Computed values

## monoclinic ZrO$_{2}$ (space group No. 14), tantalum dopant on a zirconium site (Ta$_\text{Zr}$), charge 0, spin 1/2, about C1 symmetry, nucleus: Ta with 7 O at 2.01 to 2.23 Å, part of the defect and with the most spin
PBEsol on HSE06 geometries results
remark: transition-metal guests' couplings missed their lab check; the orbital term is left out, and may be large; the isotropic part lacks core polarization
axial ¹⁸¹Ta hyperfine coupling b (A∥ = a + 2b): 56.3 MHz